## NdMnB4 (Pbam)
r2SCAN meta-GGA results
Nd 5d partial density of states at the Fermi level per eV per Nd atom: 0.23
Mn 3d partial density of states at the Fermi level per eV per Mn atom: 0.75
B 2p partial density of states at the Fermi level per eV per B atom: 0.12

## Ba2Pd2Bi (Immm, #71)
r²SCAN+rVV10 results
Ba 5d partial density of states at the Fermi level per eV per Ba atom: 0.36
Pd 4d partial density of states at the Fermi level per eV per Pd atom: 0.29
Bi 6s partial density of states at the Fermi level per eV per Bi atom: 0.030
Bi 6p partial density of states at the Fermi level per eV per Bi atom: 0.59